HSE06+D3 predicts that ClF (P21/c, #14) (pressure: 1.5 GPa) has a volume of 18.4 Å³ per atom. HSE06 gives BaYAgSe3 (Cmcm) a calculated smallest direct gap of 2.435 eV. optB88-vdW predicts that ZnO (ε_[1-100] = -1%, uniaxial) has an energy relative to the unstrained cell of 0.417 meV/atom and a uniaxial stress, positive in tension of -1.158 GPa. PBEsol predicts that LaBaTe2 (R-3m, #166) ((0001)-plane biaxial strain: +2%, cell clamped out of plane) has a density of states within about 0.2 eV of the Fermi level of 0.536 states/eV per atom, a mean Fermi velocity of 4.990 10⁵ m/s, an energy relative to the unstrained cell of 8.517 meV/atom and a mean in-plane stress, positive in tension of 1.780 GPa.